According to HSE06 (partly with r2SCAN force constants) + T-matrix and Boltzmann transport, substitutional Pb on the Al site in α-Al2O3 (N_defect = 1e20 cm^-3, charge state +1, free-carrier scattering omitted) (remark: the same calculation in r2SCAN missed its lab check on dopants that give free carriers; the defect's scattering is probably a little low; may not be converged in the phonon mesh) has an in-plane (⊥ c) lattice thermal conductivity at 300 K of 24.3 W/(m K) and a lattice thermal conductivity along the c axis at 300 K of 25.4 W/(m K). At the HSE06 (partly with r2SCAN force constants) + T-matrix and Boltzmann transport level, O on N's site in β-Si3N4 (P63/m) (2c (on the threefold axis) N site, charge -1, no free-carrier scattering, 1e20 defects/cm³, averaged over directions) (remark: the same calculation in r2SCAN missed its lab check on dopants that give free carriers; this method makes the pure crystal's conductivity far too high) shows a LTC at 300 K with the defect modelled solely by its mass difference ΔM of 203 W/(m K). At the PBEsol (partly with r2SCAN force constants) + T-matrix and Boltzmann transport level, substitutional Ni on the Si site in 4H-SiC (4H polytype, hexagonal silicon site, q = -1, 3 unpaired spins, without phonon-carrier scattering, orientation-averaged) (remark: the same calculation in r2SCAN missed its lab check on dopants that give free carriers; the defect's scattering is probably a little low; leaves out scattering by the defect's spin or reorientation; from a small supercell, whose images affect the defect strongly) shows a phononic thermal conductivity at 300 K with 1 × 10¹⁷ defects per cubic centimeter of 424 W/(m K), a kL (300 K, defect conc. 1e18 cm⁻³) of 412 W/(m K), a lattice thermal conductivity at 300 K for a defect concentration of 1 × 10¹⁹ cm⁻³ of 345 W/(m K), a lattice contribution to the thermal conductivity at 300 K with 1 × 10²⁰ defects per cm³ of 205 W/(m K) and a κph (T = 300 K, n_def = 1 × 10²¹ cm⁻³) of 94.7 W/(m K). At the HSE06 (partly with r2SCAN force constants) + T-matrix and Boltzmann transport level, a Pt substitutional in C (Fd-3m, cubic) (N_defect = 1e20 cm^-3, charge state +2, free-carrier scattering omitted) (remark: the same calculation in r2SCAN missed its lab check on dopants that give free carriers; from a small supercell, whose images affect the defect strongly) shows a lattice thermal conductivity κL at 300 K for a boundary mean free path of 20 nm of 64.8 W/(m K), a lattice thermal conductivity κL at 300 K for a boundary mean free path of 100 nm of 182 W/(m K) and a lattice thermal conductivity κL at 300 K for a boundary mean free path of 1000 nm of 360 W/(m K). According to PBEsol (partly with r2SCAN force constants) + T-matrix and Boltzmann transport, Ta on Zn's site in ZnInGaO4 (R3m) (ordered model, charge +3, no free-carrier scattering, 1e20 defects/cm³, averaged over directions) (remark: the same calculation in r2SCAN missed its lab check on dopants that give free carriers; the real, disordered material conducts heat much less well) has a LTC at 300 K with the defect modelled solely by its mass difference ΔM of 18.3 W/(m K). At the r2SCAN + T-matrix and Boltzmann transport level, substitutional Se on the As site in ZB InAs (N_defect = 1e20 cm^-3, charge state +1, free-carrier scattering omitted) (remark: this method missed its lab check on dopants that give free carriers; the host's gap nearly or wholly closes in this functional) shows a LTC at 300 K with the defect modelled solely by its mass difference ΔM of 24.2 W/(m K). At the PBEsol (partly with r2SCAN force constants) + T-matrix and Boltzmann transport level, a N substitutional in diamond cubic Si (Fd-3m, cubic) (defect charge -1, N in a relaxed off-site position, scattering by free carriers excluded) (remark: the same calculation in r2SCAN missed its lab check on dopants that give free carriers; from a small supercell, whose images affect the defect strongly; sensitive to a small gap between the defect's levels) shows a phononic thermal conductivity at 300 K with 1 × 10¹⁷ defects per cubic centimeter of 131 W/(m K), a kL (300 K, defect conc. 1e18 cm⁻³) of 126 W/(m K), a lattice thermal conductivity at 300 K for a defect concentration of 1 × 10¹⁹ cm⁻³ of 101 W/(m K) and a lattice contribution to the thermal conductivity at 300 K with 1 × 10²⁰ defects per cm³ of 52.2 W/(m K). At the HSE06 (partly with r2SCAN force constants) + T-matrix and Boltzmann transport level, substitutional Cd on the Mg site in MgO (Fm-3m, cubic) (uncharged) (remark: the same calculation in r2SCAN missed its lab check) shows a phononic thermal conductivity at 300 K with 1 × 10¹⁷ defects per cubic centimeter of 54.8 W/(m K), a kL (300 K, defect conc. 1e18 cm⁻³) of 54.6 W/(m K), a lattice thermal conductivity at 300 K for a defect concentration of 1 × 10¹⁹ cm⁻³ of 52.3 W/(m K), a lattice contribution to the thermal conductivity at 300 K with 1 × 10²⁰ defects per cm³ of 41.7 W/(m K) and a κph (T = 300 K, n_def = 1 × 10²¹ cm⁻³) of 19.7 W/(m K). According to PBEsol (partly with r2SCAN force constants) + T-matrix and Boltzmann transport, Au on Ga's site in β-Ga2O3 (C2/m) (octahedral Ga site, charge +2, no free-carrier scattering, averaged over directions) (remark: the same calculation in r2SCAN missed its lab check on dopants that give free carriers; the defect's scattering is probably a little low) has a phononic thermal conductivity at 300 K with 1 × 10¹⁷ defects per cubic centimeter of 17.0 W/(m K), a kL (300 K, defect conc. 1e18 cm⁻³) of 16.9 W/(m K), a lattice thermal conductivity at 300 K for a defect concentration of 1 × 10¹⁹ cm⁻³ of 16.6 W/(m K), a lattice contribution to the thermal conductivity at 300 K with 1 × 10²⁰ defects per cm³ of 14.3 W/(m K) and a κph (T = 300 K, n_def = 1 × 10²¹ cm⁻³) of 7.87 W/(m K). At the HSE06 (partly with r2SCAN force constants) + T-matrix and Boltzmann transport level, substitutional C on the Zr site in m-ZrO2 (neutral, C relaxed off the site, like an interstitial beside a vacancy, 1e20 defects/cm³, axes a < b < c) (remark: the same calculation in r2SCAN missed its lab check; the host's anharmonic force constants fit less well than usual) shows a κph (∥ a, 300 K) of 8.28 W/(m K), a κph (∥ b, T = 300 K) of 9.56 W/(m K) and a lattice thermal conductivity κL along c* at 300 K of 7.41 W/(m K). At the PBEsol (partly with r2SCAN force constants) + T-matrix and Boltzmann transport level, substitutional Be on the B site in BN (F-43m, cubic) (q = -1, no scattering by free electrons or holes) (remark: the same calculation in r2SCAN missed its lab check on dopants that give free carriers; the defect's scattering is probably a little low) shows a phononic thermal conductivity at 300 K with 1 × 10¹⁷ defects per cubic centimeter of 869 W/(m K), a kL (300 K, defect conc. 1e18 cm⁻³) of 867 W/(m K), a lattice thermal conductivity at 300 K for a defect concentration of 1 × 10¹⁹ cm⁻³ of 853 W/(m K), a lattice contribution to the thermal conductivity at 300 K with 1 × 10²⁰ defects per cm³ of 743 W/(m K) and a κph (T = 300 K, n_def = 1 × 10²¹ cm⁻³) of 431 W/(m K). At the HSE06 (partly with r2SCAN force constants) + T-matrix and Boltzmann transport level, Ba on Ga's site in wurtzite GaN (P63mc) (charge -1, no free-carrier scattering, averaged over directions) (remark: the same calculation in r2SCAN missed its lab check on dopants that give free carriers; the defect's scattering is probably a little low; rough, as it's largely extrapolated to long waves; from a small supercell, whose images affect the defect strongly) shows a κph (T = 300 K, n_def = 1 × 10²¹ cm⁻³) of 25.4 W/(m K). At the r2SCAN + T-matrix and Boltzmann transport level, substitutional In on the Hf site in m-HfO2 (q = -1, defect density 1×10²⁰ cm⁻³, without phonon-carrier scattering, orientational average) (remark: this method missed its lab check on dopants that give free carriers; the host's anharmonic force constants fit less well than usual) shows a LTC at 300 K with the defect modelled solely by its mass difference ΔM of 12.8 W/(m K). At the HSE06 (partly with r2SCAN force constants) + T-matrix and Boltzmann transport level, substitutional C on the Al site in wurtzite AlN (charge state 0, 1 unpaired spin, C displaced from the lattice site, defect density 1e20 cm⁻³, directional average) (remark: the same calculation in r2SCAN missed its lab check; leaves out scattering by the defect's spin or reorientation) shows a lattice thermal conductivity κL at 300 K for a boundary mean free path of 20 nm of 28.5 W/(m K), a lattice thermal conductivity κL at 300 K for a boundary mean free path of 100 nm of 61.4 W/(m K) and a lattice thermal conductivity κL at 300 K for a boundary mean free path of 1000 nm of 117 W/(m K). According to r2SCAN + T-matrix and Boltzmann transport, substitutional Na on the Al site in zinc blende AlP (F-43m, cubic) (q = -2, no scattering by free electrons or holes) (remark: this method missed its lab check on dopants that give free carriers; the defect's scattering is probably a little low) has a phononic thermal conductivity at 300 K with 1 × 10¹⁷ defects per cubic centimeter of 105 W/(m K), a kL (300 K, defect conc. 1e18 cm⁻³) of 103 W/(m K), a lattice thermal conductivity at 300 K for a defect concentration of 1 × 10¹⁹ cm⁻³ of 86.5 W/(m K), a lattice contribution to the thermal conductivity at 300 K with 1 × 10²⁰ defects per cm³ of 46.3 W/(m K) and a κph (T = 300 K, n_def = 1 × 10²¹ cm⁻³) of 16.6 W/(m K). At the r2SCAN + T-matrix and Boltzmann transport level, substitutional Ni on the B site in cubic BAs (F-43m, cubic) (q = -1, 2 unpaired spins, without phonon-carrier scattering) (remark: this method missed its lab check on dopants that give free carriers; leaves out scattering by the defect's spin or reorientation; rough, as it's largely extrapolated to long waves) shows a κph (T = 300 K, n_def = 1 × 10²¹ cm⁻³) of 17.1 W/(m K). According to r2SCAN + T-matrix and Boltzmann transport, substitutional Bi on the Ga site in zinc blende GaAs (charge state 0, 1×10²⁰ defects per cm³) (remark: this method missed its lab check) has a lattice thermal conductivity κL at 300 K for a boundary mean free path of 20 nm of 5.38 W/(m K), a lattice thermal conductivity κL at 300 K for a boundary mean free path of 100 nm of 9.54 W/(m K) and a lattice thermal conductivity κL at 300 K for a boundary mean free path of 1000 nm of 13.8 W/(m K). At the r2SCAN + T-matrix and Boltzmann transport level, interstitial H in zinc blende InP (q = -1, no scattering by free electrons or holes) (remark: this method missed its lab check on dopants that give free carriers; the defect's scattering is probably a little low; rough, as an atom is too loosely held to be harmonic) shows a phononic thermal conductivity at 300 K with 1 × 10¹⁷ defects per cubic centimeter of 63.9 W/(m K), a kL (300 K, defect conc. 1e18 cm⁻³) of 61.0 W/(m K), a lattice thermal conductivity at 300 K for a defect concentration of 1 × 10¹⁹ cm⁻³ of 46.5 W/(m K), a lattice contribution to the thermal conductivity at 300 K with 1 × 10²⁰ defects per cm³ of 19.3 W/(m K) and a κph (T = 300 K, n_def = 1 × 10²¹ cm⁻³) of 4.96 W/(m K). At the HSE06 (partly with r2SCAN force constants) + T-matrix and Boltzmann transport level, Hf on Zn's site in wurtzite ZnO (P63mc) (charge +2, no free-carrier scattering, 1e20 defects/cm³, averaged over directions) (remark: the same calculation in r2SCAN missed its lab check on dopants that give free carriers; the defect's scattering is probably a little low; the change in the bonds probably reaches beyond the atoms calculated) shows a lattice thermal conductivity κL at 300 K for a boundary mean free path of 20 nm of 8.53 W/(m K), a lattice thermal conductivity κL at 300 K for a boundary mean free path of 100 nm of 14.2 W/(m K) and a lattice thermal conductivity κL at 300 K for a boundary mean free path of 1000 nm of 20.4 W/(m K). According to r2SCAN + T-matrix and Boltzmann transport, substitutional La on the B site in zinc blende BP (F-43m, cubic) (charge state 0, optimized geometry with off-center La, 1E20 defects/cc) (remark: this method missed its lab check; rough, as an atom is too loosely held to be harmonic) has a LTC at 300 K with the defect modelled solely by its mass difference ΔM of 131 W/(m K) and a κ_lat at 300 K with the defect modeled as a pure force-constant perturbation of 122 W/(m K).